{"formula": "LuIr₂Ge₂", "sg": "I4/mmm", "case": "(103) surface plane", "xc": "r2SCAN+rVV10", "surface energy [J/m2]": 1.50}
{"formula": "BaY2O4", "sg": "Pnma", "xc": "r²SCAN", "calculated band gap [eV]": 3.86}
{"formula": "CeNi₂B₂C", "sg": "I4/mmm", "case": "(112) surface plane", "xc": "r²SCAN", "work function [eV]": 3.57}
{"formula": "Sr₂Pd₂Cd", "sg": "Immm", "xc": "r²SCAN", "net moment [μB/atom]": 0.00}